According to r2SCAN+SOC, hexagonal Cs$_2$NaGaF$_6$ has an electronic band gap at the r2SCAN+SOC level of 7.29 eV.
At the r2SCAN+U+rVV10 level, trigonal MnTcBr$_6$ [P$\bar{3}$1m, No. 162] shows a nearest-neighbour bond length d(Tc–Br) of 2.53 Å and a nearest-neighbour bond length d(Mn–Br) of 2.66 Å.
At the r2SCAN level, Zr4VZn3 [P4/mmm] shows an electron occupation of the 4d subshell per zirconium atom of 3.4, an occupied Zr 4d band centre relative to E$_F$ of -1.75 eV, an electron occupation of the 3d subshell per vanadium atom of 3.8, an occupied V 3d band centre relative to E$_F$ of -1.82 eV, an electron occupation of the 3d subshell per zinc atom of 9.9 and an occupied Zn 3d band centre relative to E$_F$ of -7.28 eV.
According to r2SCAN, orthorhombic CaLuGaO$_4$ [Pnma, No. 62] has a volume of 13.6 Å3/atom.
According to r2SCAN, monoclinic Bi$_2$MgHfO$_6$ [P2$_1$/c, No. 14] has a conduction-band effective mass of 0.71 m0.
According to r2SCAN+rVV10, rhombohedral BaCaPdAl [R3m, No. 160] has an electron occupation of the 5p subshell per barium atom of 6.0, an occupied Ba 5p band centre relative to E$_F$ of -14.22 eV, an electron occupation of the 4d subshell per palladium atom of 9.5, an occupied Pd 4d band centre relative to E$_F$ of -3.40 eV, an electron occupation of the 3p subshell per aluminum atom of 2.6 and an occupied Al 3p band centre relative to E$_F$ of -2.04 eV.
At the r2SCAN+rVV10 level, rhombohedral AgVBr$_6$ [R$\bar{3}$, No. 148] shows a volume of 26.0 Å3/atom.
At the r2SCAN+rVV10 level, triclinic CsInBr$_3$ [P$\bar{1}$, No. 2] shows a V$_{zz}$(Cs) of 3.98 ×10²¹ V/m², a quadrupole asymmetry parameter for cesium of 0.75, a Cs quadrupolar coupling magnitude of 0.330 MHz, a frequency of the uppermost Cs NQR line of 0.066 MHz, a V$_{zz}$(In) of -14.1 ×10²¹ V/m² and a quadrupole asymmetry parameter for indium of 0.55.